Simulation summary

We ran r2SCAN+rVV10 on one S atom on freestanding graphene with a 21.8° 5-7 tilt boundary (permeation TS) (remark: bonds of the sheet break open) and found that its distance to the membrane center plane is 0.30 Å, its net atomic charge of S from Bader analysis is 0.67 e, its site-projected magnetic moment of S inside its PAW sphere is 0.00 μB, its nearest-neighbor distance from guest S to sheet C is 1.76 Å, its maximum atomic displacement Δr_max within the membrane is 1.44 Å and its energy penalty for distortion of the host sheet is 11.65 eV.
We ran r2SCAN on HSE06 geometries on Zn substituting for Ge (Zn_Ge) in rutile GeO2 (charge 0, spin 1, about Cs symmetry, nucleus: Ge with 6 O at 1.82 to 1.95 Å, 1.95 Å from the atom with the most spin) (remark: the isotropic part lacks core polarization) and found that its isotropic ⁷³Ge hyperfine constant is 7.63 MHz and its anisotropic ⁷³Ge hyperfine coupling constant b (A∥ = a + 2b) is -0.09 MHz.
We ran DD-PBE0 on HSE06 geometries on Sc on Al's site next to Y on Al's site in wurtzite AlN (P63mc) (charge -1, spin 1/2, about C1 symmetry, nucleus: Al with 4 N at 1.86 to 1.93 Å, 3.04 Å from the atom with the most spin) (remark: the isotropic part lacks core polarization) and found that its isotropic hyperfine parameter a for ²⁷Al is 10.6 MHz and its axial part b of the aluminum-27 hyperfine interaction (A∥ = A_iso + 2b) is 7.06 MHz.
When S substituting for O (S_O) in baddeleyite (ZrO2) (charge +3, spin 1/2, on the O site with 3 Zr at a mean 2.09 Å, about C1 symmetry, nucleus: S with 1 O at 1.64 Å and 4 Zr at 2.52 to 3.09 Å, part of the defect and with the most spin) is calculated with HSE06 (remark: this charge is never the stable one), the Voronoi spin population of the atom is 0.541 electrons, the s-projected spin magnetization within the atom's PAW sphere is 0.026 electrons, the atomic p spin population ρp (PAW sphere) is 0.351 electrons and the d-orbital spin population in the atom's PAW sphere is 0.008 electrons.